At the DFT-r2SCAN level, disodium sulfite (P-3) shows a me* of 1.50 m0. According to r²SCAN+U, Na3Cr(BO3)(PO4) (P21/m) has a me* of 4.00 m0. According to DFT-r2SCAN, the beryllium aluminum boride BeAl2B28 (P1) has a me* of 0.81 m0. According to r²SCAN+U, InMoO4 (P-3m1) has a me* of 4.00 m0. According to r²SCAN+rVV10, As2O2Cl6 (P21/c) has a me* of 1.20 m0. According to r²SCAN+U, the potassium uranium iodide K2UI5 (Pnma) has a me* of 3.70 m0. At the r²SCAN+rVV10 level, the barium gallium arsenide Ba3GaAs3 (Pnma) shows a me* of 0.74 m0. According to r²SCAN+rVV10, C8H16CuN8Ni (P-1) has a me* of 34.00 m0. At the r²SCAN+rVV10 level, C19H12O2S (P-1) shows a me* of 7.90 m0. At the r²SCAN+U level, Mg2NbMoO6 (R3) shows a me* of 6.30 m0. At the DFT-r2SCAN level, the rubidium thulium molybdenum oxide RbTmMo2O8 (C2/c) shows a me* of 4.60 m0. According to r²SCAN+rVV10, Na2BCl5 (Cm) has a me* of 13.00 m0. At the r²SCAN+rVV10 level, the barium arsenide BaAs (P-6m2) shows a me* of 0.20 m0. According to r²SCAN+U, the potassium barium vanadium fluoride KBaVF6 (P3m1) has a me* of 39.00 m0. According to r²SCAN+rVV10, Cs2CaEuBi2 (P-4m2) has a me* of 0.26 m0. At the r²SCAN+U level, the bismuth vanadium oxide Bi5V2O12 (C2) shows a me* of 13.00 m0.